DFT results

[r2SCAN meta-GGA] SrRh₂H₇ (Cmmm): volume = 9 Å³/atom